{"formula": "TlCoCl3", "sg": "P63/mmc", "xc": "WC", "theoretical band gap [eV]": 0.0}